DFT results

Si2N2O [Cmc21], Zn_Si, charge -2, atom: Si with 1 O at 1.56 Å and 3 N at 1.75 Å, 3.1 Å from the defect | PBEsol ΔSCF on r2SCAN geometries (remark: such values missed their lab check; the frozen core may make Si's shifts 10 to 20% too large) | Si 2p core-electron binding energy shift (ΔCEBE) relative to the pristine lattice -1.92 eV
two-atom system of uncharged In and Lu in free space, lowest electronic state found | scalar-relativistic r2SCAN | highest occupied orbital eigenvalue εH at 1.5 Å -3.92 eV | highest occupied orbital eigenvalue εH at 1.6 Å -3.83 eV | highest occupied orbital eigenvalue εH at 1.8 Å -3.62 eV | highest occupied orbital eigenvalue εH at 2 Å -4.19 eV | highest occupied orbital eigenvalue εH at 2.2 Å -4.27 eV | highest occupied orbital eigenvalue εH at 2.4 Å -4.34 eV
Si2H6* → SiH3SiH2* + H* on Si-terminated C54-TiSi2(111) (8.8 preadsorbed Si/nm²), 1.36 nm² cell | RPBE//rev-vdW-DF2 (remark: not checked against measurements) | ΔEr (each adsorbed species calculated separately) -0.55 eV
the gas-phase dissociative ionization e⁻ + ZnH(OEt) → Zn(OEt)⁺ + H + 2 e⁻ | B2GP-PLYP-D3(BJ)//ωB97X-D3(BJ) (remark: not checked against measurements) | 0 K thermochemical threshold energy 11.53 eV
bcc Fe [Im-3m], V_Fe | RPBE | defect-induced magnetic moment change ΔM 0.2 μB
amorphous InGaZnO4 surface with an OH density of 6.9 nm⁻², reaction O-H* + O-Hf(NMe2)3* → (O)2Hf(NMe2)2* + HNMe2 (later ligand exchange; following O-H* + Hf(NMe2)4 → O-Hf(NMe2)3* + HNMe2; the grafted Hf is bonded to one O and one OH of the surface), 1.16 nm² cell | RPBE//r2SCAN+rVV10 (remark: r2SCAN+rVV10 missed its lab check on barriers; a lower path may exist; may be largely strain; one patch of a glass that a learned potential made) | reaction barrier starting from an intermediate, E_act 0.41 eV
5-layer stack of MoS2 in AbA BcB CbC BaB AbA stacking, sites lettered from the bottom, anions in capitals | optB86b-vdW (remark: not checked against measurements) | VBM relative to the vacuum level above -5.548 eV | CBM energy referenced to the top-surface vacuum level -4.582 eV
Ru(0001) surface with a 1/4 ML p(2×2) oxygen adlayer in hcp hollow sites, C atom (bonded to 3 F and C) of intact adsorbed CF3COOH, coverage 0.99 per nm² | r2SCAN on r2SCAN+rVV10 geometries | C Bader charge (ground state) 1.93 e | Bader charge of C with the core hole (hole charge included) 0.86 e | core-hole-induced increase in the adsorbate's Bader electron count (overestimates CT) 0.67